| Formula | Case | Theory | Remark | Result |
|---|---|---|---|---|
| cyclo-C(CH<sub>3</sub>)CH<sub>2</sub>CH<sub>2</sub>CH<sub>2</sub>CH<sub>2</sub>_ads at the Ru(0001) surface | - | rev-vdW-DF2 | - | adsorbate net charge from Bader charge analysis -0.21 e; adsorbate-induced work function change, one adsorbate per 1.02 nm² -0.97 eV; ω<sub>max</sub> of the adsorbate (harmonic) 2990 cm⁻¹ |
| CH3CH(CH3)NCCH3 adsorbed on Ni/Si-terminated NiSi(111) | - | rev-vdW-DF2 | - | adsorbate net charge from Bader charge analysis -0.97 e; adsorbate-induced work function change, one adsorbate per 1.16 nm² -1.06 eV; ω<sub>max</sub> of the adsorbate (harmonic) 3016 cm⁻¹ |
| Ru adatom on Al-terminated RuAl(100) | - | rev-vdW-DF2 | - | adsorbate net charge from Bader charge analysis -1.99 e; adsorbate-induced work function change, one adsorbate per 1.07 nm² 0.20 eV; ω<sub>max</sub> of the adsorbate (harmonic) 190 cm⁻¹ |
| GaCl<sub>3</sub> adsorbed on the hydroxylated α-Al<sub>2</sub>O<sub>3</sub> (0001) surface (15.3 bridging OH nm⁻²) | molecular adsorption, coverage 0.73 nm⁻² | r²SCAN+rVV10 | - | Q<sub>Bader</sub>(adsorbate), net -0.11 e; vacuum-level change caused by the adsorbate 1.14 eV |
| Mo(C6H6)2 adsorbed on amorphous SiO2 with 4.1 Si-CH3 per nm² | coverage 0.69 per nm², intact | r²SCAN+rVV10 | one small patch, and a learned potential made the glass | Q<sub>Bader</sub>(adsorbate), net 0.02 e; vacuum-level change caused by the adsorbate -0.03 eV |
| SiH4 adsorbed on chlorinated monoclinic HfO2(-111), with 2.3 terminal Cl and 6.9 bridging Cl per nm² | coverage 0.76 per nm², intact | r²SCAN+rVV10 | - | Q<sub>Bader</sub>(adsorbate), net 0.01 e; vacuum-level change caused by the adsorbate -0.02 eV |
| GaEt3 adsorbed on bare Ti(0001) | coverage 0.84 per nm², intact | r²SCAN+rVV10 | the slab's magnetism is unchecked; the slab's magnetism is probably much exaggerated; at best metastable, as a reacted form is lower in r2SCAN+rVV10; some Bader basins are ill defined | Q<sub>Bader</sub>(adsorbate), net -1.23 e |
| AlCl3 on a β-Si3N4(0001) substrate with NH2 and NH areal densities of 6.0 and 6.0 nm⁻², respectively | molecularly adsorbed at 0.67 per nm² | r²SCAN+rVV10 | - | Q<sub>Bader</sub>(adsorbate), net -0.04 e; vacuum-level change caused by the adsorbate 1.38 eV |
| W((CH3)3CN) adsorbed on Si-terminated tetragonal WSi2(112) | - | rev-vdW-DF2 | - | adsorbate net charge from Bader charge analysis 0.26 e; adsorbate-induced work function change, one adsorbate per 1.24 nm² -0.36 eV; ω<sub>max</sub> of the adsorbate (harmonic) 3021 cm⁻¹ |
| dicobalt hexacarbonyl tert-butylacetylene adsorbed on bare Ge(100), with buckled dimers (p(2×2)) | molecular adsorption, coverage 0.78 nm⁻² | r²SCAN+rVV10 | partly dissociated, with a bond stretched by over 18% | Q<sub>Bader</sub>(adsorbate), net -0.54 e; vacuum-level change caused by the adsorbate 0.04 eV |
| ZnCl adsorbate on W(110) | - | rev-vdW-DF2 | - | adsorbate net charge from Bader charge analysis -0.41 e; adsorbate-induced work function change, one adsorbate per 1.14 nm² -0.15 eV; ω<sub>max</sub> of the adsorbate (harmonic) 235 cm⁻¹ |
| SiHN(CH<sub>3</sub>)<sub>2</sub> adsorbed on the Si-terminated (10-11) surface of hexagonal MoSi<sub>2</sub> | - | rev-vdW-DF2 | - | adsorbate net charge from Bader charge analysis -0.35 e; adsorbate-induced work function change, one adsorbate per 1.07 nm² -0.83 eV; ω<sub>max</sub> of the adsorbate (harmonic) 3023 cm⁻¹ |
| COOH adsorbed on Rh(111) with a precoverage of 9.9 CO nm⁻² | surface cell area 1.01 nm² | rev-vdW-DF2 | - | adsorbate net charge from Bader charge analysis -0.21 e; work-function difference between the surface with and without the adsorbate -0.11 eV; ω<sub>max</sub> of the adsorbate (harmonic) 3551 cm⁻¹ |
| B2 on Si-terminated NiSi<sub>2</sub>(111) | - | rev-vdW-DF2 | - | adsorbate net charge from Bader charge analysis -1.31 e; adsorbate-induced work function change, one adsorbate per 1.15 nm² 0.22 eV; ω<sub>max</sub> of the adsorbate (harmonic) 1185 cm⁻¹ |
| tris(N,N'-diisopropylformamidinato)indium adsorbed on bare Cu(111) | molecular adsorption, coverage 0.67 nm⁻² | r²SCAN+rVV10 | - | Q<sub>Bader</sub>(adsorbate), net -0.01 e; ΔΦ<sub>ads</sub> -0.93 eV |
| atomic oxygen adsorbed on molybdenum (110) with oxygen preadsorbed at 6.8 atoms/nm² | surface cell area 1.75 nm² | rev-vdW-DF2 | - | adsorbate net charge from Bader charge analysis -1.07 e; work-function difference between the surface with and without the adsorbate 0.01 eV; ω<sub>max</sub> of the adsorbate (harmonic) 480 cm⁻¹ |
| HfCp(NMe2)3 adsorbed on bare β-Ga2O3(010) | molecular adsorption, coverage 0.73 nm⁻² | r²SCAN+rVV10 | partly dissociated, with a bond stretched by over 18%; the surface is metastable, as it has a lower form; a bond of the surface opens | Q<sub>Bader</sub>(adsorbate), net 0.40 e; vacuum-level change caused by the adsorbate -1.48 eV |
| surface-bound SiClI<sub>2</sub> on (210)-oriented TiSi (silicon termination, axial lengths b < c < a) | - | rev-vdW-DF2 | some starts fell apart, so it may be short-lived | adsorbate net charge from Bader charge analysis -0.68 e; adsorbate-induced work function change, one adsorbate per 0.97 nm² 0.38 eV; ω<sub>max</sub> of the adsorbate (harmonic) 466 cm⁻¹ |
| surface-bound Mo(CH<sub>3</sub>NCH<sub>2</sub>) on (001)-oriented, Mo/N-terminated beta-phase Mo<sub>2</sub>N | - | rev-vdW-DF2 | - | adsorbate net charge from Bader charge analysis -0.31 e; adsorbate-induced work function change, one adsorbate per 1.08 nm² -0.37 eV; ω<sub>max</sub> of the adsorbate (harmonic) 2998 cm⁻¹ |
| atomic H adsorbed on Co/Si-terminated CoSi(100) precovered with 15.4 Si per nm² | 1.17 nm² cell | rev-vdW-DF2 | the surface itself rearranges; the layer rearranges into a higher form than its reference, and a lower one may exist | adsorbate net charge from Bader charge analysis -0.62 e; work-function difference between the surface with and without the adsorbate -0.02 eV; ω<sub>max</sub> of the adsorbate (harmonic) 2037 cm⁻¹ |
| SiF3 adsorbed on Si-terminated IrSi(011) (axes b < a < c) | - | rev-vdW-DF2 | - | adsorbate net charge from Bader charge analysis 0.23 e; adsorbate-induced work function change, one adsorbate per 1.57 nm² 0.43 eV; ω<sub>max</sub> of the adsorbate (harmonic) 850 cm⁻¹ |
| SiH<sub>2</sub>Cl on the Si/Ti-terminated C54 TiSi<sub>2</sub>(131) surface (a < b < c setting) | - | rev-vdW-DF2 | - | adsorbate net charge from Bader charge analysis -0.49 e; adsorbate-induced work function change, one adsorbate per 1.11 nm² 0.56 eV; ω<sub>max</sub> of the adsorbate (harmonic) 1385 cm⁻¹ |
| HfCp(NMe2)3 adsorbed on bare Si(100), with buckled dimers (p(2×2)) | molecular adsorption, coverage 0.85 nm⁻² | r²SCAN+rVV10 | partly dissociated, with a bond stretched by over 18%; some Bader basins are ill defined | Q<sub>Bader</sub>(adsorbate), net -0.37 e |
| NH<sub>2</sub>NH adsorbed on Ir(111) with a precoverage of 3.9 NH nm⁻² | surface cell area 1.03 nm² | rev-vdW-DF2 | the layer has a lower arrangement that the search missed; the search may have missed a lower arrangement of the layer | adsorbate net charge from Bader charge analysis -0.18 e; work-function difference between the surface with and without the adsorbate -0.98 eV; ω<sub>max</sub> of the adsorbate (harmonic) 3356 cm⁻¹ |